Computed values

crystal  case  functional  remark  average initial-state O 1s core-level binding energy shift relative to the same atoms in the defect-free structure [eV]
a-InGaZnO (In:Ga:Zn = 2:1:2)  15 O atoms (those within 4 Å of the defect) at an O vacancy holding two H (charge 0; as two H on metals; the missing O was bonded to 1 In, 1 Ga and 1 Zn; nearest metals Ga at 1.7 Å, Zn at 2.1 Å, In at 2.2 Å, Zn at 3.4 Å and Ga at 3.5 Å)  DFT (r2SCAN)  not checked against measurements; a learned potential made the glass  -0.03
indium zinc oxide (amorphous, 5 In per 1 Zn)  12 non-hydroxyl O atoms (those within 4 Å of the defect) at interstitial H (charge -1; as a hydroxyl; nearest metals In at 2.4 Å, In at 2.7 Å, In at 2.8 Å, In at 2.8 Å and Zn at 3.2 Å)  DFT (r2SCAN)  not checked against measurements; a learned potential made the glass; it may ionize in a larger cell; metals trap two of the electrons, and in HSE06 such forms are almost never as stable as charge +1; includes a lasting rearrangement of the glass; without the cell's charged background, about 0.2 eV higher per unit of positive charge  0.02
indium gallium oxide (amorphous, 1 In per 5 Ga)  17 O atoms (those within 4 Å of the defect) at an O vacancy with one H 2.8 Å away (charge -1; as H on metal; the missing O was bonded to 3 Ga; the metals nearest to the vacant site are Ga at 1.5 Å, Ga at 1.7 Å, Ga at 2.2 Å, Ga at 3.2 Å and Ga at 3.3 Å)  DFT (r2SCAN)  not checked against measurements; a learned potential made the glass; metals trap two of the electrons, and in HSE06 such forms are almost never as stable as charge +1; without the cell's charged background, about 0.2 eV higher per unit of positive charge  0.03
amorphous In-Ga-Zn oxide (In:Ga:Zn = 3:2:1)  11 O atoms (those within 4 Å of the defect) at an O vacancy (charge 0; the missing O was bonded to 3 In and 1 Ga; nearest metals Ga at 1.6 Å, In at 2.0 Å, In at 2.6 Å, In at 2.6 Å and In at 3.6 Å)  DFT (r2SCAN)  not checked against measurements; a learned potential made the glass  0.02
amorphous In-Zn oxide (In:Zn = 2:1)  13 non-hydroxyl O atoms (those within 4 Å of the defect) at interstitial H (charge +1; as a hydroxyl; nearest metals Zn at 2.4 Å, In at 2.6 Å, In at 2.7 Å, In at 2.7 Å and Zn at 3.0 Å)  DFT (r2SCAN)  not checked against measurements; a learned potential made the glass; includes a lasting rearrangement of the glass; without the cell's charged background, about 0.2 eV higher per unit of positive charge  -0.03
a-InGaZnO (In:Ga:Zn = 1:4:1)  13 non-hydroxyl O atoms (those within 4 Å of the defect) at interstitial H (charge +1; as a hydroxyl; nearest metals Ga at 2.3 Å, In at 2.8 Å, Ga at 3.0 Å, Zn at 3.1 Å and Ga at 3.2 Å)  DFT (r2SCAN)  not checked against measurements; a learned potential made the glass; includes a lasting rearrangement of the glass; without the cell's charged background, about 0.2 eV higher per unit of positive charge  0.02
gallium zinc oxide (amorphous, 1 Ga per 1 Zn)  14 O atoms (those within 4 Å of the defect) at an O vacancy (charge +2; the missing O was bonded to 2 Ga and 1 Zn; nearest metals Ga at 2.0 Å, Ga at 2.1 Å, Zn at 2.5 Å, Ga at 3.3 Å and Ga at 3.4 Å)  DFT (r2SCAN)  not checked against measurements; a learned potential made the glass; without the cell's charged background, about 0.2 eV higher per unit of positive charge  0.35
a-InGaZnO4 obtained at a quenching rate of 270 K ps⁻¹  21 O atoms (those within 4 Å of the defect) at an O vacancy with one H 3.5 Å away (charge -1; as H on metal; the missing O was bonded to 1 In and 3 Zn; the metals nearest to the vacant site are In at 1.6 Å, In at 1.8 Å, Zn at 2.0 Å, Zn at 3.6 Å and In at 3.9 Å)  DFT (r2SCAN)  not checked against measurements; a learned potential made the glass; metals trap two of the electrons, and in HSE06 such forms are almost never as stable as charge +1; includes a lasting rearrangement of the glass; without the cell's charged background, about 0.2 eV higher per unit of positive charge  0.07